{"formula": "TaCuAl2", "sg": "No. 69", "xc": "WC", "remark": "doubtful", "density of states within about 0.4 eV of the Fermi energy [states/eV per atom]": 0.960}
{"formula": "PrYAl4", "sg": "No. 216", "case": "germanium substituting for aluminum, 25% Ge", "xc": "PBEsol", "density of states within about 0.4 eV of the Fermi energy [states/eV per atom]": 1.779, "spin polarization ratio near the Fermi energy [%]": 72.88, "net magnetic moment of the simulation cell (spin only) [μB]": 2.325, "maximum local spin moment [μB]": 2.096}